Simulation summary

r²SCAN+rVV10 predicts that the etch step (*N)2(*NH)SnF + HF(g) → (*N)2SnF2···*NH2 (HF adding across the Sn-N back bond (to *NH); Sn in place of the reacting Si atom) on β-phase Si$_{3}$N$_{4}$ (0001) surface functionalized with NH$_{2}$ at 6.0 groups/nm² and NH at 6.0 groups/nm² (in-plane cell area of 1.50 nm²) (remark: this method missed its lab check on barriers; the saddle may be that of another motion) has an E$_{a}$ (from the adsorbed state) of 0.67 eV, a barrier height relative to the separated reactants of -0.13 eV and an E$_{a}$ (reverse) of 1.16 eV.
rev-vdW-DF2//r²SCAN+rVV10 gives the etch step F2(g) → F (on a further Si) + F (on its neighbour Ge and a further Si), with the surface's Ge-Si parted (the first reaction of F2 near the Si-Ge back bond of (*Ge)2SiF2; once the site has reacted with 1 F2; Ge in place of two of the site's Si neighbours) on mono-F-terminated Si(100)-(2×1) (one F bonded to each dimer atom) (cell area 1.18 nm²) (remark: r2SCAN+rVV10 missed its lab check on barriers; another bond may react more easily; the saddle may be that of another motion) an E$_{a}$ from the adsorbed state of 0.03 eV, a TS energy relative to separated reactants of -0.07 eV, an E$_{b}$,rev of 5.40 eV and a highest overall barrier between any state and a later state on the energy profile of 0.03 eV.
ωB97M-V//r²SCAN+rVV10 with a CCSD(T) cluster correction predicts that the etch step (*O)3Si(OH) + HF(g) → (*O)2SiF(OH) + *OH (HF breaking the Si-O back bond) on hydroxylated α-cristobalite SiO$_{2}$(101) surface with a single-silanol density of 4.9 OH/nm² (cell area 1.63 nm²) (remark: r2SCAN+rVV10 missed its lab check on barriers; a higher saddle may lie on the way) has an E$_{a}$ from the adsorbed state of 1.51 eV, a TS energy relative to separated reactants of 0.89 eV and an E$_{b}$,rev of 0.70 eV.